isolated Cl adatom on the bare RuAl(110) surface
functional: RPBE
remark: the same calculation in r2SCAN+rVV10 missed its lab check on barriers
hopping diffusion barrier E_hop along the lowest-barrier direction: 0.200 eV

one Ir adatom on a diamond(111) surface whose top C atoms each carry one H
functional: PBEsol
remark: the same calculation in r2SCAN+rVV10 missed its lab check on barriers; it has partly or wholly broken a bond of the surface
hopping diffusion barrier E_hop along the lowest-barrier direction: 1.034 eV

a single Al adatom on Cu(110) under 1.5% of biaxial compression
functional: RPBE
remark: not checked against measurements
hopping diffusion barrier E_hop along the lowest-barrier direction: 0.226 eV
adatom migration barrier for hopping in the second most favorable direction: 1.017 eV
exchange-mechanism migration barrier of the adatom at the surface: 0.156 eV

Al_1 on Mo(211)
functional: r2SCAN+rVV10
remark: this method missed its lab check on barriers; the slab's magnetism may be an artefact
hopping diffusion barrier E_hop along the lowest-barrier direction: 0.452 eV
adatom migration barrier for hopping in the second most favorable direction: 1.881 eV
exchange-mechanism migration barrier of the adatom at the surface: 1.746 eV